Simulation summary

Crystal  Space group  System  Functional  Superconducting Tc at 0.05 holes/atom [K]  Critical temperature for superconductivity in anisotropic theory under p-type doping of 0.05 holes per atom [K]  Electron-phonon coupling strength at a hole concentration of 0.05 per atom  Logarithmic average phonon frequency ω_log at 0.05 holes per atom [meV]
orthorhombic CdCuGaS₃  No. 20  carriers: holes, per-atom: 0.05  GGA-PBEsol  0.0  0.0  0.15  14.4
rhombohedral AlGeSe  No. 166  carriers: holes, per-atom: 0.05  GGA-PBEsol  0.4  0.6  0.40  12.1